| crystal | symmetry | measured | theory | result |
|---|---|---|---|---|
| LiTaO2 | R3m | - | GGA-PBEsol | crystal density 9.59 g/cm^3 |
| tetragonal Tm₄IrHg₃ | P4/mmm, no. 123 | - | r²SCAN | crystal density 13.47 g/cm^3; energy relative to competing phases 26 meV/atom; density of states at the Fermi energy 0.48 per eV per atom |
| adamite (Zn₂(AsO₄)(OH)) | - | density 4.4 g/cm³ (adamite) | r2SCAN+rVV10 | crystal density 4.51 g/cm^3; energy relative to competing phases -14 meV/atom; crystal binding energy relative to isolated atoms 4.08 eV/atom |
| rhombohedral Sc₄CS₃ | R3̄m, no. 166 | - | r²SCAN | crystal density 3.63 g/cm^3; energy relative to competing phases 43 meV/atom; density of states at the Fermi energy 0.30 per eV per atom |
| trigonal AcSiBr | P3̄m1, no. 164 | - | GGA-PBE | crystal density 5.63 g/cm^3; energy relative to competing phases 5 meV/atom; crystal binding energy relative to isolated atoms 4.47 eV/atom; density of states at the Fermi energy 0.33 per eV per atom |
| hexagonal Tl₄V₂O₇ | P6₃mc, no. 186 | Tl4V2O7 (phase not stated): density 8.21 g/cm³ (292 K) | r2SCAN+rVV10 | crystal density 6.99 g/cm^3; crystal binding energy relative to isolated atoms 4.82 eV/atom |
| orthorhombic ZnSnN₂ | Pmc2₁, no. 26 | - | r2SCAN+rVV10 | crystal density 6.61 g/cm^3; energy relative to competing phases -106 meV/atom; crystal binding energy relative to isolated atoms 3.84 eV/atom |
| hexagonal K | P6₃/mmc, no. 194 | K (Im-3m): density 0.862 g/cm³ (at STP), cohesive energy 21.5 kcal/mol | r²SCAN | crystal density 0.82 g/cm^3; energy relative to competing phases 30 meV/atom; crystal binding energy relative to isolated atoms 0.82 eV/atom; density of states at the Fermi energy 0.84 per eV per atom |
| orthorhombic LiYZn₄ | Cmmm, no. 65 | - | GGA-PBEsol | crystal density 6.07 g/cm^3; density of states at the Fermi energy 0.42 per eV per atom |
| Li4SeBr2 | R3m | - | r2SCAN+D4 | crystal density 2.95 g/cm^3; energy relative to competing phases 46 meV/atom |
| tetragonal KNa₂MgP | P4/nmm, no. 129 | - | r²SCAN | crystal density 1.54 g/cm^3; energy relative to competing phases 39 meV/atom; crystal binding energy relative to isolated atoms 2.07 eV/atom; density of states at the Fermi energy 0.18 per eV per atom |
| tetragonal CrSI | P4₂/mmc, no. 131 | - | r²SCAN | crystal density 4.74 g/cm^3; energy relative to competing phases 48 meV/atom; crystal binding energy relative to isolated atoms 3.39 eV/atom |
| triclinic Pr₄Sc₅Rh₇O₂₄ | P1, no. 1 | - | r²SCAN | crystal density 6.86 g/cm^3; energy relative to competing phases 61 meV/atom |
| hexagonal K₆MnSe₄ | P6₃mc, no. 186 | - | r2SCAN+rVV10 | crystal density 2.84 g/cm^3; energy relative to competing phases -18 meV/atom; crystal binding energy relative to isolated atoms 3.11 eV/atom |
| stannite Cu2ZnSiTe4 | I-42m | density 5.77 g/cm³ (stannite, 300 K, X-ray) | r²SCAN | crystal density 5.71 g/cm^3; energy relative to competing phases 9 meV/atom; crystal binding energy relative to isolated atoms 3.11 eV/atom |
| tetragonal PdCuH | P4/mmm, no. 123 | - | r²SCAN | crystal density 9.64 g/cm^3; energy relative to competing phases 29 meV/atom; density of states at the Fermi energy 0.16 per eV per atom |
| monoclinic B₂S₃ | P2₁/c, no. 14 | density 1.93 g/cm³ (monoclinic); B2S3 (phase not stated): cohesive energy 4.4 eV per atom (heats of formation) | r2SCAN+rVV10 | crystal density 1.99 g/cm^3; energy relative to competing phases -14 meV/atom; crystal binding energy relative to isolated atoms 4.85 eV/atom |
| hexagonal PrYCl₆ | P6̄, no. 174 | - | r²SCAN | crystal density 3.66 g/cm^3; energy relative to competing phases 17 meV/atom |
| tetragonal NaReO₄ | I4₁/a, no. 88 | density 5.39 g/cm³ | r2SCAN+rVV10 | crystal density 5.68 g/cm^3; energy relative to competing phases -191 meV/atom; crystal binding energy relative to isolated atoms 5.42 eV/atom |
| hexagonal LiNi₄Sn₅ | P6̄m2, no. 187 | - | r²SCAN | crystal density 7.76 g/cm^3; energy relative to competing phases 20 meV/atom; crystal binding energy relative to isolated atoms 3.86 eV/atom; density of states at the Fermi energy 0.38 per eV per atom |
| ScOF | Pmmn | - | r2SCAN+rVV10 | crystal density 3.86 g/cm^3; energy relative to competing phases 63 meV/atom; crystal binding energy relative to isolated atoms 6.72 eV/atom |
| NaSr2Sn3 | Cmcm | - | r2SCAN+rVV10 | crystal density 4.60 g/cm^3; energy relative to competing phases 13 meV/atom; crystal binding energy relative to isolated atoms 3.20 eV/atom; density of states at the Fermi energy 0.23 per eV per atom |
| monoclinic Rb₃CuTiS₄ | C2, no. 5 | - | DFT-LDA | crystal density 3.25 g/cm^3 |
| triclinic BaP₈ | P1̄, no. 2 | - | r²SCAN | crystal density 3.09 g/cm^3; energy relative to competing phases 140 meV/atom; crystal binding energy relative to isolated atoms 3.51 eV/atom |
| Ga2AsS2 | P-3m1 | - | r2SCAN+rVV10 | crystal density 4.11 g/cm^3; energy relative to competing phases 44 meV/atom; crystal binding energy relative to isolated atoms 3.67 eV/atom |
| CsSbAsF7 | P1 | - | r²SCAN | crystal density 3.92 g/cm^3; crystal binding energy relative to isolated atoms 3.77 eV/atom |
| trigonal CaMn₂As₂ | P3̄m1, no. 164 | - | r²SCAN | crystal density 4.62 g/cm^3; crystal binding energy relative to isolated atoms 3.77 eV/atom |
| tetragonal SrTlIn₂ | P4/mmm, no. 123 | - | r2SCAN+rVV10 | crystal density 7.69 g/cm^3; energy relative to competing phases 106 meV/atom; crystal binding energy relative to isolated atoms 2.76 eV/atom; density of states at the Fermi energy 0.48 per eV per atom |
| rhombohedral HoIn₃Te₄ | R3̄m, no. 166 | - | r²SCAN | crystal density 6.55 g/cm^3; energy relative to competing phases 82 meV/atom; density of states at the Fermi energy 0.21 per eV per atom |
| Ba3Rh(CN)3 | P63/m | - | r²SCAN | crystal density 4.55 g/cm^3; energy relative to competing phases -94 meV/atom; crystal binding energy relative to isolated atoms 5.62 eV/atom |
| cubic PtSi | P2₁3, no. 198 | PtSi (Pnma): density 12.4 g/cm³ (300 K) | r²SCAN | crystal density 12.35 g/cm^3; energy relative to competing phases 237 meV/atom; crystal binding energy relative to isolated atoms 5.63 eV/atom; density of states at the Fermi energy 0.11 per eV per atom |
| tetragonal WSBr₄ | I4, no. 79 | WSBr4 (P21/c): density 5.06 g/cm³ (single crystal, X-ray density, X-ray diffraction) | r2SCAN+D4 | crystal density 4.70 g/cm^3; energy relative to competing phases 16 meV/atom |